A surface Al atom (bonded to 3 N, and to C of the adsorbate; 1.7 Å below the adsorbate-free surface's top heavy atom) beside intact adsorbed AlMe2Cl on F-covered AlN(0001) (3 F per 4 topmost Al) (coverage 1.00 per nm²) was studied in r2SCAN+rVV10 (remark: the slab has an unscreened polarization field; at best metastable, as a reacted form is lower; a bond of the surface opens), where its shortest bond length Al-N equals 1.88 Å, its longest bond length Al-N equals 1.92 Å and its bond length Al-C (to the adsorbate) equals 2.10 Å.

Within HSE06 hybrid DFT, Zn replacing Zr in HfZrO$_4$ (P2$_1$) (an ordered alloy) is found to have a distance from the Zn atom to its nearest neighbour, O (charge 0) of 1.94 Å, a displacement of the Zn atom from the lattice site (charge 0) of 0.33 Å, a distance from the Zn atom to its nearest neighbour, O (charge -2) of 2.00 Å and a displacement of the Zn atom from the lattice site (charge -2) of 0.21 Å.

oxygen-vacancy–hydrogen complex near the interface of an amorphous ZrO$_2$ film on amorphous Al$_2$O$_3$ (0.1 Å into the amorphous Al2O3 from interface 1) was studied in HISS (remark: one site in one model; the same calculation in HSE06 missed its lab check), where its transition level above valence band of amorphous ZrO2 (+1/0) equals 5.18 eV.

Within r2SCAN-D4//ωB97X-D3(BJ), Cl + Zn(CH$_3$)$_2$ → HCl + Zn(CH$_2$)(CH$_3$) (abstraction, gas phase) is found to have a reaction enthalpy at 298 K of -27.0 kJ/mol.

Within r2SCAN+rVV10, the ligand transfer F* + SnCl4 → Cl* + SnFCl3, which hands Cl to a top In atom (originally bonded to 3 O and 3 F) on fluorinated bixbyite In2O3(111), with 3.4 F per nm² (1.78 nm² cell) (remark: this method missed its lab check on barriers; a higher saddle may lie on the way; the barrier may be largely the molecule's release from another site; the reagent may bind far more strongly at the surface's O) is found to have an activation barrier (from the adsorbed state) of 1.35 eV and an overall barrier (largest rise from any state to a later one, desorption included) of 2.00 eV.

K replacing As in α-As$_2$Te$_3$ (on the 4i site with 3 Te neighbours at a mean 2.67 Å, with the pure elements as reservoirs) was studied in HSE06 hybrid DFT (remark: a lower state may be missing; not converged with the cell's size; not checked against measurements), where its formation energy with Fermi level at valence band top (charge 0) equals -0.69 eV.

Within r2SCAN meta-GGA, an H atom (neighbours Zn at 1.63 Å (which has 3 O), Zn at 1.82 Å (3 O); nearest O at 2.77 and 2.79 Å) at an O vacancy holding one H (charge 0; as H on metal; the missing O was bonded to 1 In and 2 Zn; nearest metals Zn at 1.7 Å, Zn at 2.0 Å, In at 2.3 Å, Zn at 3.0 Å and Zn at 3.1 Å) in amorphous 1:1:2 indium-gallium-zinc oxide (remark: a learned potential made the glass; this form is never the stable one in HSE06) is found to have a net s spin on the atom (in its PAW sphere) of 0.010 electrons.

A complex of Al replacing Mg and N replacing O in rock salt MgO (charge +1, spin 1/2, about C2v symmetry, nucleus: Mg with 5 O at 2.10 to 2.11 Å and 1 N at 2.24 Å, 2.24 Å from the atom with the most spin) was studied in r2SCAN on HSE06 geometries, where its quadrupole coupling eQVzz/h of ²⁵Mg equals 0.67 MHz and its net spin on the atom (in its Voronoi cell) equals -0.004 electrons.

Within r2SCAN+rVV10//rev-vdW-DF2, the decomposition of surface-bound Ir(CH$_3$C(O)CHC(CH$_2$)O)(acac) to adsorbed iridium mono(acetylacetonate) and adsorbed CH$_3$C(O)CHC(CH$_2$)O on the iridium (100) surface (acac: acetylacetonate) (remark: the same calculation in rev-vdW-DF2 missed its lab check; the barrier may be far too high, as the path may not begin at the reactant's lowest pose) is found to have an activation barrier from the adsorbed reactant of 1.34 eV.

Within HSE06 on r2SCAN geometries, one impact of a neutral 50 eV Ar atom on non-crystalline SiO$_2$ with F, in reconstructed form (incident at 30° from the normal, on a line that passes 1.24 Å from O 2.6 Å below the top and 1.90 Å from Si 4.0 Å below the top, slab at 0 K, at the moment of the greatest force on the projectile) (remark: not checked against measurements; one trajectory, not a mean; a learned potential made the glass) is found to have a potential energy (relative to the slab at rest and the projectile far away) of 7.82 eV.

Within DFT (PBEsol), the band of the symmetric N-H stretch of weakly hydrogen-bonded NH2 bonded to Si (one mode per cell) at the reacting site after the step N-H* + RuCp2 → N-Ru(C5H5)* + CpH on β-phase Si$_3$N$_4$ (0001) surface with areal densities of 6.0 NH$_2$/nm² and 6.0 NH/nm² (1.5 nm² cell) (remark: such values missed their lab check in r2SCAN+rVV10; the product may have lower forms) is found to have a harmonic wavenumber of 3322 cm-1.

Within LAK ΔSCF on r2SCAN geometries, the O atom (of those within 4 Å) whose 1s level changes most at interstitial H (charge -1) in amorphous 10:1:1 indium-gallium-zinc oxide (remark: not checked against measurements; a learned potential made the glass; without the cell's charged background, about 0.2 eV higher per unit of positive charge; some sites aren't minima in HSE06; some sites include a lasting rearrangement of the glass; most sites probably have a lower form) is found to have a core-level O 1s binding-energy shift (relative to its element's mean in the defect-free film, mean over 28 sites) of -0.13 eV, a core-level O 1s binding-energy shift (relative to its element's mean in the defect-free film, lowest of 28 sites) of -0.87 eV, a core-level O 1s binding-energy shift (relative to its element's mean in the defect-free film, highest of 28 sites) of 0.78 eV, a core-level O 1s binding-energy shift (relative to its element's mean in the defect-free film, mean over the 10 sites where it's bonded to 3 In) of -0.52 eV, a core-level O 1s binding-energy shift (relative to its element's mean in the defect-free film, mean over the 6 sites where it's bonded to 3 In and 1 Ga) of 0.23 eV and a core-level O 1s binding-energy shift (relative to its element's mean in the defect-free film, mean over the 4 sites where it's bonded to 4 In) of 0.19 eV.

Within DFT (PBEsol), a 6-atom Co cluster on bare rutile TiO2(110) (lowest form found, unreacted with the surface) (remark: the same calculation in r2SCAN+rVV10 missed its lab check; includes a change of depth between the clusters; depends on the slab's thickness) is found to have an energy to split into adsorbed clusters of 4 and 2 atoms of 1.11 eV and an energy to split into adsorbed clusters of 3 and 3 atoms of 1.25 eV.

Within ωB97X-D3(BJ), the vapor-phase conversion of TiHI$_3$ and BH$_3$ into TiH$_2$I$_2$ and BH$_2$I by exchange of ligands is found to have a reaction entropy at 298 K and 1 bar of 26.6 J/(mol K) and a zero-point contribution to the reaction enthalpy of -3.3 kJ/mol.

Within HSE06-D3(BJ) on r2SCAN+rVV10 geometries, two MoSSe layers stacked halfway between AbA BcB and AbA CaC, the top one Se-Mo-S and the bottom one S-Mo-Se from below (at -4% biaxial strain, sites lettered from the bottom, anions in capitals) (remark: not checked against measurements; sensitive to the layer spacing, which this method didn't relax) is found to have an energy relative to AbA BcB stacking of 22.40 meV per unit cell.

An O atom (bonded to 2 In and 2 Zn; 3.88 Å from the defect) at interstitial H (charge -1; as a hydroxyl; nearest metals Zn at 2.5 Å, In at 2.6 Å, In at 2.6 Å, In at 2.7 Å and In at 3.1 Å) in a-In-Zn-O (cation ratio In:Zn = 5:1) was studied in r2SCAN meta-GGA (remark: not checked against measurements; a learned potential made the glass; it may ionize in a larger cell; metals trap two of the electrons, and in HSE06 such forms are almost never as stable as charge +1; includes a lasting rearrangement of the glass; without the cell's charged background, about 0.2 eV higher per unit of positive charge; with the core hole its sign may differ), where its initial-state O 1s binding-energy shift (relative to its element's mean in the defect-free film) equals -0.30 eV and its initial-state O 1s binding-energy shift (relative to the same atom without the defect) equals -0.09 eV.